GGA-PBEsol gives Ti substituting for Zr in ZrPtPd2 (P4/mmm) (1 in 8) (remark: doubtful: the average over energy may be far from the value at the Fermi level itself, and can even change the other way) a D(E) averaged from about 0.4 eV below to about 0.4 eV above EF of 0.476 states/eV per atom. HSE predicts that the neutral point defect Ti_Zr (site 2 of 2) in ordered Zr0.5Ti0.5N (P-3m1) (48-atom supercell) has a D(E) averaged from about 0.4 eV below to about 0.4 eV above EF of 0.311 states/eV per atom. HSE gives a (100) slab of BaVNiP2 (I-4m2) (3.9 Å thick layer) an electron affinity of 3.64 eV. HSE predicts that CuIn2Te4 (P-42m) has a D(E) averaged from about 0.4 eV below to about 0.4 eV above EF of 0.511 states/eV per atom. GGA-PBEsol predicts that a (11-20) slab of Hf2PtNiSi2 (R3m) (4.2 Å thick layer) has an electron affinity of 3.86 eV. HISS+SOC predicts that a (010) slab of AgTeI (C2/m) (10.5 Å thick layer) has a work function of 5.87 eV. r2SCAN+D3(BJ) predicts that Se substituting for O (5-fold site) in Ba3SrTa2O9 (P63/m) (1 in 18) has a computed maximum bandgap in the neighbourhood of the Fermi energy of 2.615 eV and a computed energy gap between occupied and unoccupied states of 2.615 eV. MACE-MPA-0 (machine-learned potential) gives HfSc2MnRu2 (I4/mmm) an isotropic shear modulus μ (Hill approximation) of 61.44 GPa, an isotropic Young's modulus in the Voigt–Reuss–Hill (VRH) scheme of 152.2 GPa, a maximum zone-centre phonon frequency ω_max of the modelled cell of 265.9 cm⁻¹, an energy relative to the composition-weighted average of Sc3MnRu2 and Hf3MnRu2 in their P4/mmm forms of 5.596 meV/atom, a νH of 0.239 and a polycrystalline P-wave velocity of 4.556 km/s. r2SCAN+D3(BJ)-ATM gives a nanosheet of Hf3VS2Se6 (Cm) (1 monolayer) a net spin moment of 0.09 μB/atom. r²SCAN gives In7GeN6As2 (P1) (close pair) a D(E) averaged from about 0.4 eV below to about 0.4 eV above EF of 0.085 states/eV per atom. LDA gives a (110) slab of NbCu2Zn3 (P4/mmm) (8.0 Å thick layer) a D(E) averaged from about 0.2 eV below to about 0.2 eV above EF of 0.457 states/eV per atom. r2SCAN+rVV10 predicts that a (100) slab of CoNi2Si6 (C2/m) (7.6 Å thick layer) has a D(E) averaged from about 0.2 eV below to about 0.2 eV above EF of 0.237 states/eV per atom. r²SCAN predicts that VMoN (P4/nmm) has a cell length a of 2.904 angstrom, a c lattice constant of 7.867 angstrom, a ρ of 8.053 g cm⁻³, an average nearest-neighbor distance of 2.063 angstrom and a separation of the closest pair of atoms of 2.062 angstrom. HISS+SOC predicts that the point defect Nb_Ti in TiAl3 (C2/m) (substituted fraction x = 1/9) has a D(E) averaged from about 0.4 eV below to about 0.4 eV above EF of 0.348 states/eV per atom. r2SCAN+rVV10 gives a neutral Ag interstitial in Y3AgIn3Ge2 (P31m) (27-atom cell) a D(E) averaged from about 0.4 eV below to about 0.4 eV above EF of 0.415 states/eV per atom. r²SCAN gives the point defect Sr_Mo in MoIr3 (P63/mmc) (substituted fraction x = 1/6) a cell length a of 5.544 angstrom, a c lattice constant of 4.447 angstrom, a mean distance between the dopant and its 12 nearest neighbours of 2.846 angstrom and a relative change in volume per atom of 2.876 %. EAM (force field) predicts that Co5Pt3Pd2 (P4/mmm) has an elastic stiffness coefficient c44 of 96.89 GPa and a νH of 0.361. MACE-MPA-0 (machine-learned potential) gives Hf2SiGeO8 (I-4m2) an energy relative to the composition-weighted average of HfSiO4 and HfGeO4 in their I41/amd forms of 3.476 meV/atom. HSE gives a (100) slab of ZrTa2WC4 (I-4m2) (4.5 Å thick layer) a computed electronic band gap of 0.00 eV. HSE predicts that the point defect W_Ta (3-fold site) in Ta4AlC3 (P63/mmc) (12.5% W substitution) has a D(E) averaged from about 0.4 eV below to about 0.4 eV above EF of 0.284 states/eV per atom. r2SCAN+rVV10 predicts that a sheet of MnSeF (P3m1) (3 layers) has a cleavage energy Ecl of 0.31 J m⁻². HISS predicts that the point defect Pb_Bi in a sheet of NiBi2F8 (substituted fraction x = 1/6) (remark: not the ground state) has a computed maximum bandgap in the neighbourhood of the Fermi energy of 3.232 eV, a computed energy gap between occupied and unoccupied states of 1.891 eV, a net μ_spin per cell of 7 μB and a maximum spin magnetic moment on a single atom of 1.815 μB. LDA gives Si substituting for B (site 1 of 2) in BS2 (P21/c) (1 in 16) a net μ_spin per cell of 1 μB and a maximum spin magnetic moment on a single atom of 0.127 μB. r²SCAN predicts that the point defect Co_Al (site 1 of 3) in Cu3GaAl2Se6 (C2) (substituted fraction x = 1/8) has a cell length a of 7.899 angstrom, a b of 11.07 angstrom, a c lattice constant of 12.49 angstrom, a mean distance between the dopant and its 4 nearest neighbours of 2.382 angstrom and a relative change in volume per atom of -0.362 %. GGA-PBEsol predicts that CuAl4 (R-3m) has a lowest ω_opt(Γ) (< 0 if imaginary) of 92.65 cm⁻¹. HSE gives the neutral point defect V_In (site 1 of 7) in In7N6As (P1) (28-atom cell, chemical potentials of the pure elements) (remark: doubtful: it includes the strain energy of another functional's geometry) an E_form of 1.83 eV. DD-RSH-CAM predicts that the point defect Se_Te (site 3 of 3) in GeBi4STe6 (P-3m1) (substituted fraction x = 1/18) has a computed maximum bandgap in the neighbourhood of the Fermi energy of 0.621 eV and a computed energy gap between occupied and unoccupied states of 0.621 eV. r²SCAN gives Ba9BiAs2O3 (P-3m1) (remark: doubtful: the cell and its end members may not have kept one structure) an energy relative to the composition-weighted average of Ba3BiO and Ba3AsO in their Pm-3m forms of 4.135 meV/atom. HSE predicts that the (100) surface of Sc3Pd2 (P4/mbm) (7.3 Å film) has a D(E) averaged from about 0.2 eV below to about 0.2 eV above EF of 0.680 states/eV per atom. GGA-PBEsol gives Ca2MgPAs (Cmc21) a static dielectric constant of 16.1. GGA-PBEsol predicts that the (11-20) surface of CsRbAuCl (R3m) (7.2 Å film) has an ionisation energy of 4.58 eV. HSE predicts that Se substituting for N (5-fold site) in Rb2N3I (P4/mbm) (1 in 12) has an energy of substitution of 1.72 eV.